First-principles data

Formula, Space group, Case, Functional, Remark, me* [m_0], experiment
HfZrSi2O8, "I-4m2, No. 119", uniaxially strained by -0.8% along [100], PBEsol, doubtful, 1.83, -
GaAl7P8, "Pm, No. 6", uniaxially strained by +2% along [010], r2SCAN, -, 0.32, -
KNaH4N2, "Pm, No. 6", -, LDA, -, 0.40, -
Li5AgO2S, P4/mmm, -, PBE, -, 0.76, -
In2Al2As2SbP, "P1, No. 1", ordered P1 structure with 67% unlike-atom pairs, LAK, -, 0.11, -
MgMnS2, C2/m, -, LDA, doubtful, 1.07, -
YAl3O6, "R3, No. 146", uniaxially strained by +0.8% along [0001], GLLB-SC, -, 0.46, -
Cu2ScGaO4, "P-3m1, No. 164", -, PBE, -, 0.46, -
BaCa2Ti3O9, Cmmm, -, TPSS, -, 0.57, -
wurtzite aluminum nitride, -, pressure: 9 GPa, PBE, -, 0.31, -
Hf3Si3N8, "Imm2, No. 44", -, PBE, -, 0.47, -
NiTa2O6 (nickel tantalate), "P-1, No. 2", -, r2SCAN, doubtful, 2.78, -
KLuSeTe, "Pmm2, No. 25", -, PBE, -, 0.41, -
GaAlP2, "P3m1, No. 156", "uniaxially strained by +1.6% along [0001], zero transverse strain", BLYP, -, 0.11, -
LiBiO3 (lithium bismuthate), "R-3c, No. 167", -, revPBE, doubtful: the gap is so narrow that the bands may be inverted, 0.33, -
cubic barium titanate, "Pm-3m, No. 221", "uniaxially strained by +2% along [001], zero transverse strain", PBEsol, -, 0.56, unstrained BaTiO3 (P4mm): electron mass 6.5 m_e
AlSe (aluminum monoselenide), -, 2D form, GLLB-SC, -, 0.37, -
YNbO4 (yttrium niobate), "P2_1, No. 4", "uniaxially strained by +2.25% along [001], zero transverse strain", PBEsol, -, 1.86, -
LiPTeO6, Imma, -, r2SCAN+D3(BJ)-ATM, -, 0.52, -
H (hydrogen), "Cmmm, No. 65", sheared by +1.5% between the [010] and [100] axes, rev-vdW-DF2, -, 0.84, -
Si2CN4, Aea2, +2% biaxial strain in the (001) plane, PBE, doubtful, 1.12, -
Mg2SnSiN4, "I-4, No. 82", -, LDA, -, 0.28, -
NaHSeO4 (sodium hydrogen selenate), "P2_1/c, No. 14", -, PBE, -, 0.67, -
MgZnSnO4, "Imma, No. 74", pressure: 6 GPa, PBEsol, -, 0.29, -